B3LYP-D4/C-PCM with 12 explicit outer waters predicts that aqueous [Hf(C6H8N3O2)(OH)3(H2O)] (capped octahedral, singlet, ligand bound by 1 amine N, 1 carboxyl O and 1 ring N, protonated at ring N; ligand, in any protonation state: L-histidinate) has a number of hydrogen bonds accepted from the outer waters of 7.